First-principles data

Calculations on Sr2Y2Sc6In4O3 (I4/mmm) with DFT-r2SCAN yield a theoretical density of 5.06 g cm⁻³, a crystal binding energy relative to isolated atoms of 4.64 eV/atom and a DOS(EF) of 0.268 per eV per atom.
With DFT (LDA), we obtain for V3RuSi8 (P4/mmm) a theoretical density of 5.42 g cm⁻³, an E_compound − E_competing phases of 39 meV atom⁻¹ and a DOS(EF) of 0.33 per eV per atom.
With DFT-r2SCAN, we obtain for VRh3 (Pm-3m) a theoretical density of 11.11 g cm⁻³, an E_compound − E_competing phases of 9 meV atom⁻¹, a crystal binding energy relative to isolated atoms of 5.66 eV/atom and a DOS(EF) of 0.52 per eV per atom.
Calculations on Ir2CuP2Cl (I4/mmm) with DFT-r2SCAN yield a theoretical density of 8.46 g cm⁻³, a crystal binding energy relative to isolated atoms of 4.91 eV/atom and a DOS(EF) of 0.368 per eV per atom.
Calculations on Be2Si2C3 (P42/nmc) with r2SCAN+rVV10 yield a theoretical density of 2.98 g cm⁻³, an E_compound − E_competing phases of 133 meV atom⁻¹ and a crystal binding energy relative to isolated atoms of 5.97 eV/atom.
Calculations on YScNi2 (Amm2) with DFT-r2SCAN yield a theoretical density of 5.72 g cm⁻³, an E_compound − E_competing phases of 38 meV atom⁻¹, a crystal binding energy relative to isolated atoms of 4.75 eV/atom and a DOS(EF) of 0.74 per eV per atom.
Measurements on Cs2Pd3S4 (C2/m) find a density of 5.07 g/cm³ (X-ray). With DFT-PBEsol, we obtain for Cs2Pd3S4 (Fmmm) a theoretical density of 5.07 g cm⁻³ and an E_compound − E_competing phases of -88 meV atom⁻¹.
Calculations on NaTl5Sr9O12 (P31m) with r2SCAN+rVV10 yield a theoretical density of 6.66 g cm⁻³ and a crystal binding energy relative to isolated atoms of 4.70 eV/atom.
With DFT-r2SCAN, we obtain for ZnWN2 (R3m) a theoretical density of 10.90 g cm⁻³, an E_compound − E_competing phases of 15 meV atom⁻¹ and a crystal binding energy relative to isolated atoms of 5.19 eV/atom.
Calculations on LiInHf2S6 (I41/amd) with r2SCAN+rVV10 yield a theoretical density of 5.09 g cm⁻³, an E_compound − E_competing phases of 25 meV atom⁻¹ and a crystal binding energy relative to isolated atoms of 5.12 eV/atom.
Calculations on MnFe3CoAs4 (Cm) with DFT-r2SCAN yield a theoretical density of 6.91 g cm⁻³, an E_compound − E_competing phases of 119 meV atom⁻¹, a crystal binding energy relative to isolated atoms of 3.83 eV/atom and a DOS(EF) of 0.39 per eV per atom.
With DFT-r2SCAN, we obtain for Ba2La5As4S3 (I4/mmm) a theoretical density of 5.39 g cm⁻³, an E_compound − E_competing phases of 38 meV atom⁻¹, a crystal binding energy relative to isolated atoms of 5.22 eV/atom and a DOS(EF) of 0.18 per eV per atom.
With DFT-r2SCAN, we obtain for Y4RhSe3 (I-43m) a theoretical density of 5.93 g cm⁻³, an E_compound − E_competing phases of -14 meV atom⁻¹, a crystal binding energy relative to isolated atoms of 5.46 eV/atom and a DOS(EF) of 0.12 per eV per atom.
With DFT-r2SCAN, we obtain for TbNi2Si3 (I4/mmm) a theoretical density of 6.64 g cm⁻³, an E_compound − E_competing phases of 45 meV atom⁻¹ and a DOS(EF) of 0.42 per eV per atom.
With DFT-r2SCAN, we obtain for Pd3Pt3Sn2Si (P-62m) a theoretical density of 13.22 g cm⁻³, a crystal binding energy relative to isolated atoms of 5.10 eV/atom and a DOS(EF) of 0.18 per eV per atom.
Calculations on Er4Lu3Pd4 (I4/mmm) with DFT-r2SCAN yield a theoretical density of 10.63 g cm⁻³, an E_compound − E_competing phases of 64 meV atom⁻¹ and a DOS(EF) of 0.66 per eV per atom.
With r2SCAN+rVV10, we obtain for Cs3Ta14W8Sn2Sb4 (C2/m) a theoretical density of 12.10 g cm⁻³, an E_compound − E_competing phases of 80 meV atom⁻¹, a crystal binding energy relative to isolated atoms of 6.74 eV/atom and a DOS(EF) of 0.61 per eV per atom.
Calculations on CuTaO3 (C2/m) with r2SCAN+U+rVV10 yield a theoretical density of 7.91 g cm⁻³.
Calculations on Au2TlSn2 (I4/mmm) with r2SCAN+rVV10 yield a theoretical density of 10.87 g cm⁻³, an E_compound − E_competing phases of 91 meV atom⁻¹, a crystal binding energy relative to isolated atoms of 3.40 eV/atom and a DOS(EF) of 0.36 per eV per atom.
Calculations on Zr2AsN2 (P-3m1) with DFT-r2SCAN yield a theoretical density of 6.08 g cm⁻³, an E_compound − E_competing phases of 58 meV atom⁻¹, a crystal binding energy relative to isolated atoms of 6.27 eV/atom and a DOS(EF) of 0.27 per eV per atom.
With DFT-r2SCAN, we obtain for TlBa4InTa2O12 (I41/a) a theoretical density of 8.06 g cm⁻³, an E_compound − E_competing phases of 3 meV atom⁻¹ and a crystal binding energy relative to isolated atoms of 5.93 eV/atom.
With DFT-r2SCAN, we obtain for YTi2O4 (Cmcm) a theoretical density of 5.36 g cm⁻³, an E_compound − E_competing phases of 123 meV atom⁻¹ and a crystal binding energy relative to isolated atoms of 6.77 eV/atom.
With r2SCAN+rVV10, we obtain for Y5Ag2Sb (I4/mcm) a theoretical density of 6.12 g cm⁻³, an E_compound − E_competing phases of 17 meV atom⁻¹, a crystal binding energy relative to isolated atoms of 4.37 eV/atom and a DOS(EF) of 0.84 per eV per atom.
Calculations on Ca12Y18ZnGe18 (R-3m) with DFT-r2SCAN yield a theoretical density of 4.57 g cm⁻³, an E_compound − E_competing phases of 36 meV atom⁻¹, a crystal binding energy relative to isolated atoms of 4.31 eV/atom and a DOS(EF) of 0.10 per eV per atom.
With DFT-r2SCAN, we obtain for ThIrIn (P-62m) a theoretical density of 13.14 g cm⁻³, an E_compound − E_competing phases of -70 meV atom⁻¹, a crystal binding energy relative to isolated atoms of 6.03 eV/atom and a DOS(EF) of 0.60 per eV per atom.
Calculations on Au2Zr5N4 (R-3m) with DFT-r2SCAN yield a theoretical density of 9.58 g cm⁻³, an E_compound − E_competing phases of 108 meV atom⁻¹, a crystal binding energy relative to isolated atoms of 6.44 eV/atom and a DOS(EF) of 0.36 per eV per atom.
With DFT-r2SCAN, we obtain for CaNiGe3 (I4mm) a theoretical density of 5.83 g cm⁻³, an E_compound − E_competing phases of 15 meV atom⁻¹, a crystal binding energy relative to isolated atoms of 4.12 eV/atom and a DOS(EF) of 0.31 per eV per atom.
Calculations on Ba3HfTi2N6 (Cmce) with DFT-r2SCAN yield a theoretical density of 5.75 g cm⁻³, an E_compound − E_competing phases of 73 meV atom⁻¹ and a crystal binding energy relative to isolated atoms of 5.68 eV/atom.
Calculations on Hf2TiO6 (Pbca) with DFT-r2SCAN yield a theoretical density of 8.47 g cm⁻³, an E_compound − E_competing phases of 45 meV atom⁻¹ and a crystal binding energy relative to isolated atoms of 7.43 eV/atom.
Calculations on Ac3Mg3Ni2Zn (P-62m) with DFT-PBEsol yield a theoretical density of 7.20 g cm⁻³ and a DOS(EF) of 0.66 per eV per atom.
Calculations on Mo4InB4 (Immm) with DFT-r2SCAN yield a theoretical density of 8.42 g cm⁻³, a crystal binding energy relative to isolated atoms of 5.96 eV/atom and a DOS(EF) of 0.36 per eV per atom.
With r2SCAN+rVV10, we obtain for Ba21P4S14 (C2/m) a theoretical density of 4.01 g cm⁻³, an E_compound − E_competing phases of 41 meV atom⁻¹, a crystal binding energy relative to isolated atoms of 4.72 eV/atom and a DOS(EF) of 0.09 per eV per atom.